formula, symmetry, system, method, remark, result
rubidium mercury selenide (Rb2HgSe), No. 225, -, vdW-DF2, -, electron effective mass 0.42 electron masses
magnesium scandium hafnium nitride (MgScHf2N), No. 123, -, PET-MAD-S 1.6 (machine-learned potential), -, volume 17.7 Å³ per atom
niobium chromium nitride (NbCrN), No. 129, -, HSE12s, without LO-TO splitting, highest zone-center phonon 606 cm⁻¹
yttrium scandium indium nitride (YSc2InN4), No. 99, -, MS0, -, volume 12.7 Å³ per atom
Mg3CdO4, Cmmm, at 15 GPa, PBEsol, -, lowest optical phonon at the zone centre (negative if imaginary) 163.9 cm⁻¹; mean lattice thermal conductivity at 300 K 17.00 W/(m K); mean lattice thermal conductivity at 300 K with a single isotope of each element 17.85 W/(m K)
manganese vanadium cobalt silicide (MnVCo6Si4), No. 12, -, BLYP, -, magnetic moment 0.77 μB per atom
magnesium lead iodide (MgPb2I6), No. 12, +3% uniaxial strain along [010], rVV10, -, computed band gap 2.27 eV
TaRbOI4, No. 5, -, r2SCAN+D3(BJ), doubtful, hole mass (harmonic mean over directions) 0.897 m_e